Q: What does r2SCAN give for Ti₃NbAl₄ in Pm?
A: The density of states within about 0.4 eV of the Fermi level is 0.600 states/eV per atom, the highest zone-centre vibration of the computed cell is 369.6 cm⁻¹ and the energy of mixing from TiAl and NbAl in the Pnma structure is -6.751 meV/atom.

Q: What does r2SCAN give for Ti₃V₃C₂N₄ in P3m1?
A: The density of states within about 0.4 eV of the Fermi level is 0.464 states/eV per atom.

Q: What does r2SCAN+rVV10 give for WPd₄ in I4/m?
A: The density of states within about 0.4 eV of the Fermi level is 0.640 states/eV per atom.

Q: What does LDA give for Ti₂IrPtGe₂ in P-4m2?
A: The density of states within about 0.4 eV of the Fermi level is 0.902 states/eV per atom and the energy of mixing from TiPtGe and TiIrGe in the F-43m structure is -0.115 meV/atom.

Q: What does LDA give for ZrPdSi in P-6m2?
A: The density of states within about 0.4 eV of the Fermi level is 0.439 states/eV per atom.

Task: estimate the PBEsol result for Sr₅CaAg₄Zn₂ in C2/m.
Answer: density of states within about 0.4 eV of the Fermi level 0.738 states/eV per atom

Q: What does PBEsol give for Cd₂GeSn₃Se₆ in C2/m?
A: The density of states within about 0.4 eV of the Fermi level is 0.179 states/eV per atom and the highest zone-centre vibration of the computed cell is 152.0 cm⁻¹.

Task: estimate the HSE12s result for Y6In3PN2 in C2/m (on the lattice of Sc6In3PN2).
Answer: density of states within about 0.4 eV of the Fermi level 0.337 states/eV per atom